Calculated properties

crystal; symmetry; functional; remark; energy of formation [eV/atom]
ordered InP₀.₄As₀.₆; I4̄m2, no. 119; AM05; doubtful: it includes the strain energy of another functional's geometry; -0.21
Sc₅YO₉; P31m, no. 157; GGA-PBEsol; -; -3.53
Al₄LaY; F4̄3m, no. 216; rSCAN; doubtful: it includes the strain energy of another functional's geometry; -0.56
In6GaP4As3; R3m; LDA; doubtful: it includes the strain energy of another functional's geometry; -0.22
Ag₃NbS₂TeSe; Cm, no. 8; PET-OMat-S (machine-learned potential); -; -0.44
potassium hexachloroplumbate(IV); P3̄m1, no. 164; r2SCAN+rVV10; -; -1.55
CaCuP; P6₃/mmc, no. 194; r²SCAN; -; -0.99
AlB2-type YB2; P6/mmm; vdW-DF2; -; -0.49
KGaSi; P6₃/mmc, no. 194; PET-MAD-S 1.6+D3(BJ) (machine-learned potential); -; -0.21
VNb₄; C2/m, no. 12; HSE; doubtful: it relaxed to a cell whose proportions differ from the given one's by over 8%; 0.05
BaRhCoAs₂; I4̄m2, no. 119; LDA; doubtful: it includes the strain energy of another functional's geometry; -0.71
Mg2AgAu4; I4/mmm; GGA-PBEsol; -; -0.33
ordered Ta₀.₅Nb₀.₅; Fd3̄m, no. 227; RPA@r2SCAN; doubtful: it includes the strain energy of another functional's geometry; 0.00
Ti₂AgAl₃; P3m1, no. 156; AM05; -; -0.11
Ba₂SrSO₆; Fm3̄m, no. 225; r²SCAN; doubtful: it includes the strain energy of another functional's geometry; -2.41
CsSnSb; R3m; PET-OMat-S+D3(BJ) (machine-learned potential); -; -0.34
CaMgS₂O₈; P3̄m1, no. 164; HSE; -; -2.21
CsCdBiBr₆; P312, no. 149; SOGGA; -; -1.16
SrTlB₂O₆; R3̄, no. 148; HSE; -; -1.93
ordered PbZr₀.₅Ti₀.₅O₃; Cm, no. 8; LDA; -; -2.65
SnZrSi₂O₇; C2, no. 5; LAK; doubtful: it includes the strain energy of another functional's geometry; -2.93
Ag₄In; C2/m, no. 12; PET-MAD-S 1.6 (machine-learned potential); doubtful; -0.02
LiNbIrTl; F-43m; r²SCAN; -; -0.26
TiCu₂Si; F4̄3m, no. 216; GGA-PBEsol; -; -0.23
WNbCSn; P3̄m1, no. 164; r2SCAN+SOC; -; -0.09
Sr₅MgSe₄S₂; C2/m, no. 12; PET-MAD-S 1.6 (machine-learned potential); -; -2.24
AuAg₂Zn; I4/mmm, no. 139; r2SCAN+rVV10+SOC; -; -0.09
Hf2RuAl3; R-3m; PET-OMAD-S (machine-learned potential); -; -0.56
Zr3RuAl3Sn2; P-62m; rev-vdW-DF2; -; -0.52
Ta₄Nb₄NiPd₃; I4mm, no. 107; r²SCAN; -; -0.22
Hf2TaNbN4; P3m1; MACE-MPA-0 (machine-learned potential); -; -1.44
Mg₇Se₂Te₅; R3m, no. 160; PET-MAD-S 1.6 (machine-learned potential); -; -1.17